Calculated properties

Calculations on tetragonal In2NSb (P-4m2) with LDA yield an elastic constant C11 of 41.45 GPa, an elastic constant C12 of 108.0 GPa, an elastic constant C13 of 71.97 GPa, an elastic constant C33 of 76.48 GPa and an elastic constant C44 of 15.31 GPa.
With r2SCAN+D3(BJ), we obtain for hexagonal MoSnS4 (P-6m2) (remark: doubtful: the cell is unstable against strain in DFT) an elastic constant C11 of 193.7 GPa, an elastic constant C12 of 60.40 GPa, an elastic constant C13 of 8.51 GPa, an elastic constant C33 of 43.41 GPa and an elastic constant C44 of -99.86 GPa.
With LDA, we obtain for trigonal PbZnTe2 (P3m1) an elastic constant C11 of 56.81 GPa, an elastic constant C12 of 24.09 GPa, an elastic constant C13 of 19.85 GPa, an elastic constant C33 of 50.21 GPa and an elastic constant C44 of -15.93 GPa.
With PET-OMat-S (machine-learned potential), we obtain for GdPtHgZn (F-43m) an elastic constant C11 of 87.70 GPa, an elastic constant C12 of 77.74 GPa and an elastic constant C44 of -76.26 GPa.
Calculations on Cs3NiF5 (P4/mbm) with MACE-MPA-0 (machine-learned potential) yield an elastic constant C11 of 23.95 GPa, an elastic constant C12 of 11.43 GPa, an elastic constant C13 of 10.22 GPa, an elastic constant C33 of 13.92 GPa and an elastic constant C44 of -2.36 GPa.
Calculations on cubic Na3SbTe4 (Pm-3m) (on the lattice of Ag3SbTe4) with PET-OMat-S (machine-learned potential) yield an elastic constant C11 of 129.7 GPa, an elastic constant C12 of 12.64 GPa and an elastic constant C44 of -14.62 GPa.
Calculations on spinel MgNi2O4 with MACE-MPA-0 (machine-learned potential) yield an elastic constant C11 of 151.0 GPa, an elastic constant C12 of 162.7 GPa and an elastic constant C44 of 89.19 GPa.
With PET-OMat-S (machine-learned potential), we obtain for tetragonal Ti2PtCo (P4/mmm) an elastic constant C11 of 183.6 GPa, an elastic constant C12 of 186.9 GPa, an elastic constant C13 of 141.5 GPa, an elastic constant C33 of 210.9 GPa and an elastic constant C44 of 33.76 GPa.